First-principles data

* Na₂PdH₄ [I4/mmm], Ag-for-Pd substitution, 1 out of 4: r2SCAN unit-cell parameter a 5.292 Å, cell length c 6.496 Å, average distance from the dopant site to its 4 nearest neighbors 1.736 Å, ΔV_atom/V_atom 0.449 %